{"formula": "hexagonal Co₇Ti", "sg": "P6̄m2, no. 187", "case": "ε_biax = +0.75% in the (0001) plane", "xc": "DFT (r2SCAN)", "remark": "doubtful", "N(E) within ~0.2 eV of EF [states/eV per atom]": 0.903, "electron spin polarization in an energy window around EF [%]": -70.96, "maximum site-projected spin moment [μB]": 1.855, "strain energy Es [meV/atom]": 1.279, "⟨σ∥⟩ (tension positive) [GPa]": 2.787}
{"formula": "hexagonal tin monosulfide (SnS)", "sg": "P6₃/mmc, no. 194", "xc": "HSE12s", "N(E) within ~0.2 eV of EF [states/eV per atom]": 0.115}
{"formula": "hexagonal Pd₆MnTa", "sg": "P6̄m2, no. 187", "xc": "DFT-PBEsol", "computed VBM–CBM gap [eV]": 0.00}
{"formula": "CH3F", "sg": "P21/c", "case": "at 4 GPa", "xc": "DFT (LDA)", "remark": "doubtful: the cells may differ in a second way, such as a distortion that only some of them made, so their differences needn't come from the stated change", "computed VBM–CBM gap [eV]": 6.39}